Task: estimate the r2SCAN result for SiSn [P-6m2] (-2% biaxial strain in the (0001) plane).
Answer: average volume per atom 26 Å3/atom

Q: What does rMS-RPBEl give for hexagonal B4HfY [P6/mmm, #191] (1 + 1 superlattice)?
A: The average volume per atom is 11 Å3/atom.

Q: What does HSE06 give for tetragonal Ti4Zn [I4/mmm, #139] (-1.2% biaxial strain in the (100) plane)?
A: The frequency of the lowest Γ-point optical mode (negative values denote imaginary frequencies) is 155.3 cm^-1.

Q: What does r2SCAN give for rhombohedral CsBr3 (cesium tribromide) [R-3m, #166]?
A: The a is 6.516 Å, the c-axis lattice parameter is 12.47 Å, the density is 4.050 g cm⁻³ and the average nearest-neighbour interatomic distance is 2.840 Å.

Q: What does HSE06 give for Ga2Al3P5 [C2]?
A: The calculated electronic band gap is 2.3 eV.

Q: What does AM05 give for NbNi [P4/nmm] (remark: without LO-TO splitting)?
A: The top zone-centre optical mode is 254 cm^-1.

Task: estimate the HISS result for trigonal Cd2SSe [P3m1, #156] (3 + 3 superlattice).
Answer: calculated electronic band gap 2.0 eV

Q: What does r2SCAN give for hexagonal CCsFO3Sr [P-6m2, #187]?
A: The frequency of the lowest Γ-point optical mode (negative values denote imaginary frequencies) is 90.28 cm^-1, the mean clamped-ion dielectric constant is 2.445, the zero-frequency electronic refractive index (directional average) is 1.564 and the extraordinary minus ordinary refractive index is -0.098.

Task: estimate the HSE06+BSE result for monoclinic AlF6Sb [C2/m, #12].
Answer: binding energy E_bind of the lowest momentum-direct exciton 1.240 eV, lowest dipole-allowed exciton energy 4.851 eV and n at 589 nm including e–h interaction 1.677

Q: What does LDA give for rhombohedral AlO4ScZn [R3m, #160] (-1.2% uniaxial strain along [0001])?
A: The total energy per atom referenced to zero strain is 1.169 meV/atom and the longitudinal stress in uniaxial tension (+) or compression (−) is -2.925 GPa.

Q: What does PBEsol give for hexagonal Hf2N2S [P63/mmc, #194] (remark: without LO-TO splitting)?
A: The top zone-centre optical mode is 634 cm^-1.

Task: estimate the PBEsol result for ZnHg2TeSSe [P21].
Answer: average distance from the Zn site to its 4 nearest neighbors 2.464 Å

Task: estimate the LDA result for Pb3Ge4 [R-3m].
Answer: density of states within about 0.4 eV of the Fermi energy 0.171 states/eV per atom

Q: What does r2SCAN give for monoclinic Si (silicon) [C2/m, #12] (+1.5% biaxial strain in the (001) plane)?
A: The calculated electronic band gap is 0.3 eV.
In the lab, unstrained Si (diamond structure, Fd-3m) shows a band gap of 1.1 eV (0 K).

Task: estimate the PET-OMAD-S (machine-learned potential) result for monoclinic Ca2LaSe3 [C2/m, #12].
Answer: average volume per atom 26 Å3/atom

Q: What does PET-MAD-S 1.6 (machine-learned potential) give for rhombohedral Ga2ScZn [R-3m, #166]?
A: The compression modulus is 82 GPa.

Task: estimate the SevenNet-0 (machine-learned potential) result for WSTe [P-6m2] (remark: doubtful: it includes the strain energy of another functional's geometry).
Answer: formation enthalpy -0.4 eV/atom

Q: What does r2SCAN-L give for orthorhombic BPd [Cmcm, #63] (remark: doubtful: it relaxed to a cell whose proportions differ from the given one's by over 8%)?
A: The density of states within about 0.2 eV of the Fermi energy is 0.355 states/eV per atom and the mean carrier speed at the Fermi energy is 6.399 10⁵ m/s.

Task: estimate the PBE0 result for orthorhombic Ba2N2Ni [Fmmm, #69].
Answer: calculated electronic band gap 2.2 eV

Task: estimate the PET-MAD-S 1.6 (machine-learned potential) result for tetragonal Al4CuGa2La [P4/mmm, #123].
Answer: formation enthalpy -0.4 eV/atom

Q: What does PBEsol give for monoclinic Pb5SnTe6 [C2/m, #12] (+1.5% biaxial strain in the (100) plane) (remark: without LO-TO splitting)?
A: The top zone-centre optical mode is 105 cm^-1.

Task: estimate the HSE12 result for rhombohedral Sb [R-3m] (+1% biaxial strain in the (11-20) plane, other dimensions held).
Answer: frequency of the lowest Γ-point optical mode (negative values denote imaginary frequencies) 135.8 cm^-1

Task: estimate the PBEsol result for tetragonal Au2HfZr3 [P4mm, #99].
Answer: ab-plane ρ × λ 19.73 10⁻¹⁶ Ω m², product of resistivity and electron mean free path along the c direction 19.75 10⁻¹⁶ Ω m², ν_VRH 0.335, speed of sound (longitudinal, polycrystalline) 4.191 km s⁻¹, polycrystalline transverse sound velocity 2.090 km s⁻¹ and Debye temperature (elastic) 255.7 K

Q: What does PBEsol give for monoclinic Bi2O7Te2 [C2/m, #12] (+1% uniaxial strain along [100])?
A: The total energy per atom referenced to zero strain is 0.570 meV/atom and the longitudinal stress in uniaxial tension (+) or compression (−) is 1.136 GPa.